{"formula": "C11H11BrO2", "sg": "#2", "xc": "r2SCAN+rVV10", "4p-projected electron count per Br site in the occupied bands": 5.1, "mean energy of the filled bromine 4p states measured from the valence band edge [eV]": -1.83}
{"formula": "K2HgPt(CN)6·2H2O", "sg": "#14", "xc": "r2SCAN+rVV10", "3p-projected electron count per K site in the occupied bands": 6.0, "mean energy of the filled potassium 3p states measured from the valence band edge [eV]": -10.66, "5d-projected electron count per Hg site in the occupied bands": 9.8, "mean energy of the filled mercury 5d states measured from the valence band edge [eV]": -5.70, "5d-projected electron count per Pt site in the occupied bands": 8.6, "mean energy of the filled platinum 5d states measured from the valence band edge [eV]": -2.23}
{"formula": "Hf4GaGe7", "sg": "#119", "xc": "r²SCAN", "5d-projected electron count per Hf site in the occupied bands": 3.3, "centroid of the occupied Hf 5d PDOS (E_F = 0) [eV]": -2.99, "4s-projected electron count per Ga site in the occupied bands": 1.1, "centroid of the occupied Ga 4s PDOS (E_F = 0) [eV]": -6.69, "4p-projected electron count per Ga site in the occupied bands": 2.1, "centroid of the occupied Ga 4p PDOS (E_F = 0) [eV]": -4.06}
{"formula": "C22H20N6O10Zn", "sg": "P-1", "xc": "r2SCAN+rVV10", "3d-projected electron count per Zn site in the occupied bands": 10, "mean energy of the filled zinc 3d states measured from the valence band edge [eV]": -4.42, "2p-projected electron count per C site in the occupied bands": 2.6, "mean energy of the filled carbon 2p states measured from the valence band edge [eV]": -5.41, "2p-projected electron count per O site in the occupied bands": 4.8, "mean energy of the filled oxygen 2p states measured from the valence band edge [eV]": -4.01}
{"formula": "PdAu4Zn", "sg": "#12", "xc": "r²SCAN", "4d-projected electron count per Pd site in the occupied bands": 9.5, "centroid of the occupied Pd 4d PDOS (E_F = 0) [eV]": -2.47, "5d-projected electron count per Au site in the occupied bands": 9.8, "centroid of the occupied Au 5d PDOS (E_F = 0) [eV]": -4.54, "3d-projected electron count per Zn site in the occupied bands": 10, "centroid of the occupied Zn 3d PDOS (E_F = 0) [eV]": -7.66}
{"formula": "Sc3MoO6", "sg": "R-3", "xc": "r2SCAN+U", "3d-projected electron count per Sc site in the occupied bands": 1.2, "mean energy of the filled scandium 3d states measured from the valence band edge [eV]": -4.08, "4d-projected electron count per Mo site in the occupied bands": 4.1, "mean energy of the filled molybdenum 4d states measured from the valence band edge [eV]": -2.71, "2p-projected electron count per O site in the occupied bands": 5.0, "mean energy of the filled oxygen 2p states measured from the valence band edge [eV]": -3.70}
{"formula": "BaAs2S4", "sg": "Cc", "xc": "r2SCAN+rVV10", "5p-projected electron count per Ba site in the occupied bands": 6.0, "mean energy of the filled barium 5p states measured from the valence band edge [eV]": -12.26, "4s-projected electron count per As site in the occupied bands": 1.8, "mean energy of the filled arsenic 4s states measured from the valence band edge [eV]": -10.14, "4p-projected electron count per As site in the occupied bands": 2.7, "3p-projected electron count per S site in the occupied bands": 4.7}
{"formula": "CoSe2", "sg": "P-3m1", "xc": "r2SCAN+rVV10", "3d-projected electron count per Co site in the occupied bands": 7.7, "centroid of the occupied Co 3d PDOS (E_F = 0) [eV]": -1.71, "4p-projected electron count per Se site in the occupied bands": 4.3, "centroid of the occupied Se 4p PDOS (E_F = 0) [eV]": -3.46}
{"formula": "NaCSO3Cl3·H2O", "sg": "#14", "xc": "r2SCAN+rVV10", "1s-projected electron count per H site in the occupied bands": 0.4, "mean energy of the filled hydrogen 1s states measured from the valence band edge [eV]": -6.13, "2p-projected electron count per C site in the occupied bands": 2.2, "mean energy of the filled carbon 2p states measured from the valence band edge [eV]": -5.36, "3p-projected electron count per S site in the occupied bands": 1.6, "mean energy of the filled sulfur 3p states measured from the valence band edge [eV]": -6.28}
{"formula": "Y3Cu4Au2", "sg": "#12", "xc": "r²SCAN", "4d-projected electron count per Y site in the occupied bands": 2.2, "centroid of the occupied Y 4d PDOS (E_F = 0) [eV]": -2.54, "3d-projected electron count per Cu site in the occupied bands": 9.7, "centroid of the occupied Cu 3d PDOS (E_F = 0) [eV]": -3.03, "5d-projected electron count per Au site in the occupied bands": 9.6, "centroid of the occupied Au 5d PDOS (E_F = 0) [eV]": -5.30}
{"formula": "RbAgHgCl4", "sg": "#11", "xc": "r2SCAN+rVV10", "3p-projected electron count per Cl site in the occupied bands": 5.6, "mean energy of the filled chlorine 3p states measured from the valence band edge [eV]": -2.52}
{"formula": "Ba2YPd3Sb4", "sg": "#115", "xc": "r2SCAN+rVV10", "5s-projected electron count per Sb site in the occupied bands": 1.7, "centroid of the occupied Sb 5s PDOS (E_F = 0) [eV]": -9.35, "5p-projected electron count per Sb site in the occupied bands": 3.9, "centroid of the occupied Sb 5p PDOS (E_F = 0) [eV]": -2.71}